First-principles data

Within r2SCAN on HSE06 geometries, a sulfur atom occupying a nitrogen lattice site paired with a germanium atom occupying an aluminum lattice site in 2H-AlN (charge +1, spin 1/2, about Cs symmetry, nucleus: N with 3 Al at 1.88 to 1.92 Å and 1 Ge at 1.90 Å, 1.9 Å from the atom with the most spin, mean of 2 alike) (remark: this charge is never the stable one; in a test radical the isotropic part was over 25% off the all-electron value) is found to have a ¹⁴N isotropic hyperfine coupling constant of 52.0 MHz and a ¹⁴N anisotropic hyperfine constant b (A∥ = a + 2b) of 6.26 MHz.

Within PBEsol on HSE06 geometries, a nitrogen vacancy paired with an indium atom occupying a gallium lattice site in alpha-GaN (charge 0, spin 1/2, about Cs symmetry, nucleus: N with 4 Ga at 1.94 to 1.96 Å, 1.95 Å from the atom with the most spin, mean of 2 alike) is found to have a ¹⁴N isotropic hyperfine coupling constant of 8.34 MHz, a ¹⁴N anisotropic hyperfine constant b (A∥ = a + 2b) of 0.99 MHz, a ¹⁴N nuclear quadrupole coupling constant of 0.37 MHz and a Voronoi atomic spin population ρ of 0.021 electrons.